Simulation summary

We ran optB86b-vdW on orthorhombic W2Ru3Ir3 (Amm2) and found that its ΔH_f is -0.28 eV/atom. When rhombohedral TiW2Nb3C3 (R3) is calculated with DFT (PBEsol), the lowest ω_opt(Γ) (< 0 if imaginary) is 143.8 cm^-1, the phonon-limited in-plane resistivity ρ_ab at room temperature is 25.08 μΩ-cm, the phonon-limited resistivity along the c axis at room temperature is 22.61 μΩ-cm, the λ is 0.303 and the electron mean free path at room temperature is 7.576 nm. When KRhSe2 (R-3m) is calculated with DFT (r2SCAN), the ΔH_f is -0.87 eV/atom. When tetragonal YSbV2O8 (I-4m2) is calculated with r2SCAN+D3(BJ)-ATM, the lowest ω_opt(Γ) (< 0 if imaginary) is -101.8 cm^-1, the ε_∞ (isotropic average) is 5.303, the long-wavelength refractive index n_∞ averaged over polarisation directions is 2.303 and the extraordinary minus ordinary refractive index is 0.324.